DFT results

## K1 Sc1 Te2 (No. 164)
PBEsol results
mean electron mass: 0.65 electron masses

## ScAlB2N4 (Pm)
r2SCAN results
mean electron mass: 1.90 electron masses

## Ca4GeSe5 (I4)
vdW-DF2 results
mean electron mass: 0.35 electron masses

## As1 Cl6 K2 Tl1 (No. 146)
rSCAN results
mean electron mass: 0.61 electron masses

## Al1 Ba1 In1 O4 (No. 173)
r2SCAN results
mean electron mass: 0.43 electron masses

## Ag2 Hg1 S2 Se2 Si1 (No. 42)
HISS+SOC results
mean electron mass: 0.18 electron masses

## Br1 Cl2 K1 (No. 166)
WC results
mean electron mass: 1.05 electron masses

## Ag3VSe4 (P-43m)
r2SCAN results
remark: doubtful
mean electron mass: 3.71 electron masses

## Bi1 In1 Ni2 Ti2 (No. 122)
r²SCAN+rVV10 results
remark: doubtful
mean electron mass: 0.80 electron masses

## Ag1 As4 Li3 Sr4 (No. 44)
r2SCAN results
remark: doubtful
mean electron mass: 0.40 electron masses

## ordered Sr0.75Ca0.25Cl2 (No. 139)
r2SCAN results
remark: doubtful
mean electron mass: 0.70 electron masses

## Cl3 P1 Sr3 (No. 221)
PBEsol results
mean electron mass: 0.41 electron masses

## Ga2 In2 P3 Sb1 (No. 35)
AK13 results
mean electron mass: 0.12 electron masses

## Na1 O2 P1 Pt1 S2 (No. 46)
WC results
remark: doubtful
mean electron mass: 1.27 electron masses

## Cd2 Mg1 S3 (No. 156)
WC results
mean electron mass: 0.16 electron masses

## F6 Mg1 Rb2 Zn1 (No. 225)
LDA results
mean electron mass: 0.50 electron masses

## Al1 Ga1 N4 Sc2 (No. 82)
AM05 results
mean electron mass: 1.63 electron masses

## Hf3S5Se (Cm)
r2SCAN results
remark: doubtful
mean electron mass: 0.60 electron masses

## Ag1 Bi1 Na2 (No. 63)
PBEsol results
mean electron mass: 0.15 electron masses

## Ag1 Cd1 La1 Sb2 (No. 156)
optB88-vdW results
remark: doubtful: the gap is so narrow that the bands may be inverted
mean electron mass: 0.27 electron masses

## Ga1 Ir1 S1 (No. 31)
mBJ results
mean electron mass: 0.64 electron masses

## As1 Lu1 S2 (No. 8)
PBEsol results
mean electron mass: 0.41 electron masses

## Br4 Li1 Ni1 (No. 82)
PBEsol results
remark: not the ground state
mean electron mass: 1.81 electron masses

## Ag2 Ca1 Se4 Sn1 (No. 121)
r²SCAN+rVV10 results
mean electron mass: 0.17 electron masses

## ordered Cs0.5K0.5H (No. 160)
optB88-vdW results
mean electron mass: 0.49 electron masses

## GaAlSe3 (Cc)
r²SCAN+D3(BJ) results
mean electron mass: 0.24 electron masses

## Al4 As4 In1 Sb1 (No. 44)
LDA results
mean electron mass: 0.12 electron masses

## Au1 Ca2 P1 (No. 160)
PBEsol results
remark: doubtful: the gap is so narrow that the bands may be inverted
mean electron mass: 0.46 electron masses

## Li1 S1 Sc1 Te1 (No. 9)
r2SCAN results
mean electron mass: 1.19 electron masses

## ScNbO4 (C2/m)
PBEsol results
mean electron mass: 0.99 electron masses

## SnGe3Si6 (I-4m2)
MGGAC results
mean electron mass: 0.28 electron masses

## Hg3ZnSTe3 (R3m)
r2SCAN results
remark: doubtful: the gap is so narrow that the bands may be inverted
mean electron mass: 0.04 electron masses